According to HISS, the Ga_Al centre near the interface of Al2O3-capped GaN(0001) (depth 4.8 Å in a-Al2O3 from interface 1 with the Ga face (0001) of GaN, site with 4 O neighbours) (remark: one site in one model; a metastable level in HSE06; the same calculation in HSE06 missed its lab check) has a defect transition level (-1/-2) above E_V of GaN of 3.46 eV.
According to HSE06, an F-decorated N dangling bond with two Si neighbours near the interface of Si3N4 on the polar surfaces of GaN (interface 1, GaN (0001) (Ga face)/amorphous Si3N4, d = 5.4 Å into the Si3N4) (remark: one site in one model; a lower structure may be missing; the passivant doesn't stay bonded at the defect; the defect moves or rebonds away from this site; this method missed its lab check) has a defect transition level (-1/-2) above E_V of GaN of 2.65 eV.
At the HISS level, a Ga vacancy near the interface between Al2SiO5 and GaN(0001) (interface 2: N-polar GaN(000-1) against Al2SiO5, site 4.1 Å into GaN with 4 N neighbours) (remark: one site in one model; the same calculation in HSE06 missed its lab check) shows a defect transition level (0/-1) above E_V of GaN of 1.96 eV and a defect transition level (-1/-2) above E_V of GaN of 2.36 eV.
According to HSE06, an Al vacancy in the interfacial region of pseudomorphic Al0.25Ga0.75N on GaN(0001) (d = 6.1 Å into Al0.25Ga0.75N from interface 2, (000-1) N-face of GaN abutting Al0.25Ga0.75N, NN: 4 N) (remark: one site in one model; not converged with the cell's size; this method missed its lab check) has a defect transition level (-2/-3) above E_V of GaN of 2.05 eV, a (-2/-3) charge transition level below the CBM of GaN of 1.16 eV, a defect transition level (-2/-3) above E_V of Al0.25Ga0.75N of 2.32 eV and a (-2/-3) charge transition level below the CBM of Al0.25Ga0.75N of 1.39 eV.
At the TASK level, nitrogen vacancy near the SiO2/GaN(1-100) interface (1.7 Å into the GaN from interface 1, site bonded to 4 Ga) (remark: one site in one model; one charge is only metastable; the defect moves or rebonds away from this site; includes a wider rearrangement of the stack; the same calculation in HSE06 missed its lab check) shows a defect transition level (+1/-1) above E_V of GaN of 3.17 eV.